* AgIrSbO₆ in #163, 193Ir Mössbauer spectrum: r2SCAN iridium isomer shift referenced to metallic iridium 0.39 mm/s
* YHfIr in #62, 193Ir Mössbauer spectrum: r2SCAN iridium isomer shift referenced to metallic iridium 2.37 mm/s
* CoIr₂ in #139, 193Ir Mössbauer spectrum: r2SCAN iridium isomer shift referenced to metallic iridium 0.36 mm/s
* Ca₂ScIrO₆ in #12, 193Ir Mössbauer spectrum: r2SCAN iridium isomer shift referenced to metallic iridium -0.05 mm/s
* Sc₄IrPd₂Zn in #166, 193Ir Mössbauer spectrum: r2SCAN iridium isomer shift referenced to metallic iridium 2.01 mm/s
* LaIrAsO in #129, 193Ir Mössbauer spectrum: r2SCAN iridium isomer shift referenced to metallic iridium -0.86 mm/s
* NbIr₄Zn₃ in #123, 193Ir Mössbauer spectrum: r2SCAN iridium isomer shift referenced to metallic iridium -0.53 mm/s
* Zr₁₁Ir₄Zn₉ in #65, 193Ir Mössbauer spectrum: r2SCAN iridium isomer shift referenced to metallic iridium 2.38 mm/s
* LaIr₂Al₃ in #191, 193Ir Mössbauer spectrum: r2SCAN iridium isomer shift referenced to metallic iridium 0.15 mm/s
* Sc3NiIr2Al3 in P-62m, 193Ir Mössbauer spectrum: r2SCAN iridium isomer shift referenced to metallic iridium 2.10 mm/s
* WNiIr in #44, 193Ir Mössbauer spectrum: r2SCAN iridium isomer shift referenced to metallic iridium 0.99 mm/s
* CaIr₂Al₅ in #71, 193Ir Mössbauer spectrum: r2SCAN iridium isomer shift referenced to metallic iridium 1.37 mm/s
* Ni5IrZn6 in Cmmm, 193Ir Mössbauer spectrum: r2SCAN iridium isomer shift referenced to metallic iridium -0.59 mm/s
* Cr₂IrC in #194, 193Ir Mössbauer spectrum: r2SCAN iridium isomer shift referenced to metallic iridium 0.61 mm/s
* Sc₂IrAl₈ in #123, 193Ir Mössbauer spectrum: r2SCAN iridium isomer shift referenced to metallic iridium 0.85 mm/s
* BaIrIn in #14, 193Ir Mössbauer spectrum: r2SCAN iridium isomer shift referenced to metallic iridium 0.82 mm/s
* NiIr₂F₉ in #150, 193Ir Mössbauer spectrum: r2SCAN iridium isomer shift referenced to metallic iridium -2.57 mm/s
* SnIrSe₃ in #11, 193Ir Mössbauer spectrum: r2SCAN+rVV10 iridium isomer shift referenced to metallic iridium -0.82 mm/s
* Fe₁₄RhIr in #123, 193Ir Mössbauer spectrum: r2SCAN iridium isomer shift referenced to metallic iridium 0.91 mm/s
* Co₅Ir in #65, 193Ir Mössbauer spectrum: r2SCAN iridium isomer shift referenced to metallic iridium 0.77 mm/s
* KCoIrCl₆ in #5, 193Ir Mössbauer spectrum: r2SCAN+rVV10 iridium isomer shift referenced to metallic iridium -1.96 mm/s
* AgIrF5 in C2/c, 193Ir Mössbauer spectrum: r2SCAN iridium isomer shift referenced to metallic iridium -1.96 mm/s
* Sc₂RhIrGa₄ in #38, 193Ir Mössbauer spectrum: r2SCAN iridium isomer shift referenced to metallic iridium 0.54 mm/s
* BiMnIrO₆ in #102, 193Ir Mössbauer spectrum: r2SCAN iridium isomer shift referenced to metallic iridium -0.42 mm/s